Computed values

Task: estimate the r2SCAN meta-GGA result for α-MnS (Fm-3m, no. 225).
Answer: calculated least direct gap 2.15 eV

Q: What does r2SCAN meta-GGA give for orthorhombic BaZn2 (Imma, no. 74)?
A: The volume is 25.8 Å³/atom.

Q: What does r²SCAN+rVV10 give for As2Se6S6 (R32)?
A: The mass that the first step takes up as O2 is 5.9 %.

Q: What does rev-vdW-DF2 give for rhombohedral LiCa2Pt3 (R-3m, no. 166)?
A: The volume is 18.1 Å³/atom.

Q: What does r²SCAN+U+rVV10 give for tetragonal Rb2MoI2Cl4 (I4/mmm, no. 139)?
A: The energy of formation is -1.43 eV/atom.

Q: What does r2SCAN meta-GGA give for cubic Li3Rh3Bi4 (Fm-3m, no. 225)?
A: The net moment is 0.00 μB/atom.

Q: What does DFT (PBE) give for cubic MgCu2Al (Fm-3m, no. 225)?
A: The calculated band gap is 0.00 eV.

Q: What does DFT (PBE) give for orthorhombic UIrSi (Pnma, no. 62)?
A: The net moment is 0.00 μB/atom.

Task: estimate the r²SCAN+D3 result for orthorhombic Cd(OH)2·H2O (Cmc21, no. 36).
Answer: density 3.91 g/cm³ and energy above competing phases 23 meV/atom

Task: estimate the DFT (PBE) result for tetragonal Ag2MnF6 (P42/mnm, no. 136).
Answer: volume 15.5 Å³/atom

Task: estimate the r2SCAN meta-GGA result for tetragonal Ca5Pt2Bi (I4/mcm, no. 140).
Answer: net moment 0.00 μB/atom

Task: estimate the the learned potential PET-MAD (on structures that it relaxed and DFT didn't) result for orthorhombic NaLi2AsO4 (Pmn21, no. 31) (ion: Li, by: vacancy).
Answer: migration barrier for Li by vacancies, by a learned potential 0.88 eV and migration barrier for Li by vacancies in all three directions, by a learned potential 1.45 eV

Task: estimate the DFT (PBE) result for zircon-type HfSiO4.
Answer: calculated band gap 5.31 eV
Experiment gives HfSiO4 (amorphous) a band gap of 6.0 eV.

Task: estimate the r²SCAN0 result for rhombohedral LuYCl6 (R3, no. 146).
Answer: net moment 0.00 μB/atom

Task: estimate the r²SCAN+rVV10 result for rhombohedral AgCuCl2 (R3m, no. 160).
Answer: energy of formation -0.60 eV/atom

Task: estimate the r²SCAN+U+rVV10 result for MnFeF4 (I41md).
Answer: largest altermagnetic splitting 0.32 eV, mean altermagnetic splitting 0.067 eV and lead of the best altermagnetic order over the best other 7.6 meV per magnetic atom